Simulation summary

indium substituting for hafnium near the interface of amorphous HfO2 on amorphous InGa3Zn2O8, a-HfO2 side, 5.7 Å from interface 2, site with 7 O nearest neighbors by HISS (remark: one site in one model; shallow levels aren't counted; includes a wider rearrangement of the stack) => stable defect charge at EF − EV = 0, with EV that of a-InGa3Zn2O8 1 e, q(EF = E_CBM), a-InGa3Zn2O8 -1 e
zinc substituting for aluminum near the interface of amorphous Al2O3 on amorphous InGa3Zn2O8, a-Al2O3 side, 5.2 Å from interface 1, site with 6 O nearest neighbors by TASK (remark: one site in one model; shallow levels aren't counted) => stable defect charge at EF − EV = 0, with EV that of a-InGa3Zn2O8 0.00 e, q(EF = E_CBM), a-InGa3Zn2O8 -1 e